{"formula": "GaLa4Sb", "sg": "C2/c", "xc": "r²SCAN", "V/N [Å^3/atom]": 31.5}
{"formula": "Y2Cu4SnGe3", "sg": "P-4m2", "xc": "r²SCAN", "Drude plasma frequency [eV]": 4.50, "rms Fermi velocity ⟨v_F²⟩^(1/2) [×10⁵ m/s]": 6.19, "resistivity–mean free path product (ρλ) [×10⁻¹⁶ Ω m²]": 16.3, "smallest intraband plasma frequency [eV]": 3.26, "Drude plasma energy (maximum over directions) [eV]": 5.00, "ρ0λ along the best axis [×10⁻¹⁶ Ω m²]": 13.7}
{"formula": "Al3MgCa3Ge2", "sg": "P-62m", "xc": "r²SCAN", "(ρλ)_max (worst transport axis) [×10⁻¹⁶ Ω m²]": 31.7}
{"formula": "AuAgCaBa", "sg": "Amm2", "xc": "r²SCAN", "interband contribution to ε2 at 3 eV": 4.6, "interband contribution to ε2 at 5 eV": 4.6}